Computed values

According to DFT-LDA, C₇H₅FO₂ (space group P2₁) (remark: doubtful) has a hole effective mass (harmonic mean over directions) of 4.615 m₀. According to OFR2, C6H9N3S2 (space group P21) (+3% biaxial strain in the (001) plane) (remark: doubtful) has a hole effective mass (harmonic mean over directions) of 7.503 m₀. At the r2SCAN meta-GGA level, PtFeHf₂Sb₂ (space group I4̄2d) (-2.4% (001) biaxial strain) shows a hole effective mass (harmonic mean over directions) of 1.412 m₀, a strain energy E_s of 21.41 meV atom⁻¹ and an average of the two in-plane principal stresses (tension taken as positive) of -7.415 GPa. According to DFT (PBEsol), GaNaS₂ (space group I4̄2d) has a hole effective mass (harmonic mean over directions) of 0.618 m₀, a Hill shear modulus of 11.12 GPa, a VRH Young's modulus of 30.24 GPa, an elastic tensor component C11 of 79.26 GPa and an elastic tensor component C12 of 29.79 GPa. At the r2SCAN+D3(BJ) level, C2N4O4S3 (space group C2/c) (at 1.5 GPa) shows a hole effective mass (harmonic mean over directions) of 2.379 m₀. According to DFT (PBEsol), defect chalcopyrite CdAl2Se4 (space group I-4) (+1.6% biaxial strain in the (001) plane) (remark: doubtful) has a hole effective mass (harmonic mean over directions) of 1.008 m₀. According to vdW-DF-cx, HfCdF₆ (space group R3̄) (remark: doubtful) has a hole effective mass (harmonic mean over directions) of 1.056 m₀. At the DFT (PBEsol) level, K₃SeO₄F (space group I4/mcm) (under +1.5% shear between [100] and [001]) (remark: doubtful) shows a hole effective mass (harmonic mean over directions) of 2.943 m₀. At the LDA+U level, Zn₃BeTeS₃ (space group Imm2) (Cm site ordering, fraction of unlike pairs = 42%) shows a hole effective mass (harmonic mean over directions) of 0.340 m₀ and an energy relative to the ordered R3m structure of 9.553 meV atom⁻¹. According to HSE06+D3, C₆H₁₁NO₂ (space group Pna2₁) (at 8 GPa) (remark: doubtful) has a hole effective mass (harmonic mean over directions) of 1.523 m₀. At the MGGAC level, C₄H₁₀ (space group P2₁/c) (-3.6% (001) biaxial strain) (remark: doubtful) shows a hole effective mass (harmonic mean over directions) of 2.756 m₀. According to r2SCAN+D3(BJ), CO₂ (space group Pbcn) (-1.5% (100) biaxial strain) has a hole effective mass (harmonic mean over directions) of 2.987 m₀, a strain energy E_s of 0.409 meV atom⁻¹ and an average of the two in-plane principal stresses (tension taken as positive) of -0.321 GPa. At the r2SCAN meta-GGA level, MgP₂O₆ (space group P3̄1m) shows a hole effective mass (harmonic mean over directions) of 2.636 m₀, a Hill shear modulus of 125.2 GPa, a VRH Young's modulus of 307.8 GPa, an elastic tensor component C11 of 530.1 GPa and an elastic tensor component C12 of 160.6 GPa. At the rev-vdW-DF2 level, Ge₅Se₂I₆ (space group C2/m) shows a hole effective mass (harmonic mean over directions) of 0.874 m₀. At the r2SCAN+D3(BJ) level, C₁₂H₆N₂O₂S (space group P2₁/c) (at 4 GPa) shows a hole effective mass (harmonic mean over directions) of 1.837 m₀. At the TASK level, BiSc₂SbTe₆ (space group Cm) shows a hole effective mass (harmonic mean over directions) of 0.387 m₀. According to DFT-LDA, GeS₂ (space group P2₁/c) (lattice parameters set to SiS₂ values) has a hole effective mass (harmonic mean over directions) of 1.245 m₀. At the r2SCAN+D3(BJ) level, C₁₀H₈BrSb₃O₂ (space group P2₁/m) shows a hole effective mass (harmonic mean over directions) of 0.649 m₀. At the r2SCAN meta-GGA level, PbZn6S7 (space group R3m) (on the lattice of CdZn6S7) shows a hole effective mass (harmonic mean over directions) of 0.810 m₀. According to DFT-LDA, TlAgNaPO₄ (space group I4̄) has a hole effective mass (harmonic mean over directions) of 2.063 m₀. At the rVV10 level, C₂₀H₁₃Br₂Sb (space group P1̄) (remark: doubtful: it relaxed to a cell whose proportions differ from the given one's by over 8%) shows a hole effective mass (harmonic mean over directions) of 5.560 m₀, a Hill shear modulus of 4.39 GPa, a VRH Young's modulus of 11.78 GPa and an isotropic Poisson ratio (VRH) of 0.341. According to r2SCAN-L, HfZnCu₂S₄ (space group I4̄) (remark: doubtful) has a hole effective mass (harmonic mean over directions) of 1.710 m₀. At the HISS level, C₂₀H₂₀S₂ (space group P1̄) (at 2 GPa) (remark: doubtful) shows a hole effective mass (harmonic mean over directions) of 1.802 m₀. According to r2SCAN+rVV10+SOC, Sn₂ZrS₆ (space group R3̄) has a hole effective mass (harmonic mean over directions) of 0.711 m₀. According to PBEsol+U+SOC, GdAgOS (space group P4/nmm) (on the lattice of GdAgOSe) has a hole effective mass (harmonic mean over directions) of 0.542 m₀, a maximum local spin moment of 6.813 Bohr magnetons and a maximum on-site orbital magnetic moment (absolute value) of 0.009 Bohr magnetons. At the r2SCAN meta-GGA level, Zn₂CdMgO₄ (space group I4̄m2) (remark: doubtful) shows a hole effective mass (harmonic mean over directions) of 0.692 m₀. At the SCAN+rVV10 level, CSe₂ (space group Pa3̄) shows a hole effective mass (harmonic mean over directions) of 1.156 m₀. According to DFT-LDA, SrTiF6 (space group R-3m) has a hole effective mass (harmonic mean over directions) of 2.793 m₀, a Hill shear modulus of 37.79 GPa, a VRH Young's modulus of 100.1 GPa, an elastic tensor component C11 of 153.3 GPa and an elastic tensor component C12 of 79.24 GPa. According to BLYP, ScO₂ (space group C2/m) (+1.2% (001) biaxial strain) has a hole effective mass (harmonic mean over directions) of 1.740 m₀. According to r2SCAN meta-GGA, Mg₂BeSe₂Te (space group P3m1) has a hole effective mass (harmonic mean over directions) of 0.417 m₀, a Hill shear modulus of 22.07 GPa, a VRH Young's modulus of 58.11 GPa, an elastic tensor component C11 of 87.42 GPa and an elastic tensor component C12 of 35.81 GPa. At the DFT (PBEsol) level, B₃P₂As (space group Pmm2) shows a hole effective mass (harmonic mean over directions) of 0.266 m₀, a Hill shear modulus of 150.1 GPa, a VRH Young's modulus of 342.8 GPa, an isotropic Poisson ratio (VRH) of 0.142 and a hardness (Vickers, empirical estimate) of 22.66 GPa. According to r2SCAN meta-GGA, InLi₂BS₄ (space group I4̄) (remark: doubtful) has a hole effective mass (harmonic mean over directions) of 0.749 m₀.